r2SCAN+rVV10 run on Mo3AuS6 (space group P-6m2) finished: total magnetic moment per atom = 0.0 μ_B/atom
DFT (r2SCAN) run on YIrGa4 (space group Pmma) finished: total magnetic moment per atom = 0.0 μ_B/atom